Computed values

rev-vdW-DF2 gives CHCHCHCC on Ru(10-11) a net Bader charge on the adsorbate of -1.09 e, a work function change on adsorption (one adsorbate per 0.93 nm²) of -0.45 eV and a highest harmonic wavenumber of the adsorbate of 3019 cm-1.

B2GP-PLYP-D3(BJ)//ωB97X-D3(BJ) predicts that the gas-phase ion-pair formation e⁻ + SiCl2(NH2)2 → SiCl2(NH2)⁺ + NH2⁻ + e⁻ (remark: not checked against measurements) has a thermochemical threshold energy at 0 K of 11.00 eV.